Mo3Al in Pm-3n, P trapped at a vacancy of Mo
functional: r2SCAN meta-GGA
remark: not checked against measurements
log10 of the vacancy-to-host-atom ratio at which half of the phosphorus is trapped at 100 °C: -93.1
log10 of the vacancy-to-host-atom ratio at which half of the phosphorus is trapped at 400 °C: -51.9
log10 of the vacancy-to-host-atom ratio at which half of the phosphorus is trapped at 800 °C: -32.9

nickel monosilicide (NiSi) in Pnma, bound P–vacancy pair, with the vacancy on the Si site,
functional: r2SCAN meta-GGA
remark: not checked against measurements; the lowest interstitial has a host atom off its site, which may take a high barrier to reach; in the undisturbed crystal it would dissolve less, bind to vacancies much more strongly and perhaps move faster
log10 of the vacancy-to-host-atom ratio at which half of the phosphorus is trapped at 100 °C: -57.9
log10 of the vacancy-to-host-atom ratio at which half of the phosphorus is trapped at 400 °C: -32.0
log10 of the vacancy-to-host-atom ratio at which half of the phosphorus is trapped at 800 °C: -20.1